DFT results

Lu₂NS in R3m, no. 160 by PET-OMat-S (machine-learned potential) → compression modulus 116 GPa
Ti₃W₃Ge₂Si in P6̄2m, no. 189 by MACE-MPA-0 (machine-learned potential) → compression modulus 203 GPa
W₃Ta in Pm3̄n, no. 223 by r2SCAN → compression modulus 280 GPa
ordered Hf₀.₇₅Zr₀.₂₅Ge in Cm, no. 8 by PET-OMAD-S (machine-learned potential) → compression modulus 125 GPa
Ga₃Al₂N₂P₃ in I4̄m2, no. 119 by PBEsol → compression modulus 113 GPa
Nb₄Ru in Fmmm, no. 69 by PBEsol → compression modulus 204 GPa
Mg3IrAu2 in P4/mmm by vdW-DF-cx → compression modulus 113 GPa
ZrSnTe in P4/nmm, no. 129 by PBEsol → compression modulus 93 GPa
Rb₂ZnO₂ in Ibam, no. 72 by SevenNet-0 (machine-learned potential) → compression modulus 31 GPa
TiIrNiGe in I-4m2 by PET-OMat-S (machine-learned potential) → compression modulus 199 GPa
WIr2Cu in I4/mmm by PET-OMat-S (machine-learned potential) → compression modulus 282 GPa
barium trisulfide in Cmcm, no. 63 by PBEsol → compression modulus 24 GPa
Si₂CSn in Fmm2, no. 42 by PET-OMAD-S (machine-learned potential) → compression modulus 101 GPa
In₄AlP₃Sb₂ in Imm2, no. 44 by PBEsol → compression modulus 58 GPa
RbKS in P4/nmm, no. 129 by SevenNet-0+D3(BJ) (machine-learned potential) → compression modulus 19 GPa
In₂AlP₂N in Cm, no. 8 by PBEsol → compression modulus 90 GPa
Mg₂Cd₅Te₇ in Imm2, no. 44 by r2SCAN → compression modulus 39 GPa
CaZrGa in P4/nmm, no. 129 by HSE06 → compression modulus 49 GPa
Ag₅AuO₄ in C2/m, no. 12 by PBEsol → compression modulus 50 GPa
Co₃Al₂B₂ in Cmmm, no. 65 by PBEsol → compression modulus 204 GPa
BiSbO₃ in Pna2₁, no. 33 by MACE-MPA-0 (machine-learned potential) → compression modulus 19 GPa
Mo₂GaC in P6̄m2, no. 187 by PBEsol → compression modulus 232 GPa
VPtGa in P6̄2m, no. 189 by PBEsol → compression modulus 202 GPa
BaCu2Sn2 in C2/m by PBEsol → compression modulus 53 GPa
TiGeAs in I4mm, no. 107 by PBEsol → compression modulus 119 GPa
Mg2AgZn3 in R-3m by HSE06 → compression modulus 71 GPa
ordered Hf₀.₅Zr₁.₅Pd in P4mm, no. 99 by HSE06 → compression modulus 132 GPa
RbInO2 in R-3m by PBEsol → compression modulus 95 GPa
K₃Sc₂AlSb₃H₃ in R3, no. 146 by PBEsol → compression modulus 21 GPa
ZrPtS₄ in Cm, no. 8 by rVV10 → compression modulus 45 GPa
Li₂MgGeSe₂S₂ in C2, no. 5 by PBEsol → compression modulus 37 GPa
Na2Li2TiO4 in C2/m by PET-OMat-S (machine-learned potential) → compression modulus 75 GPa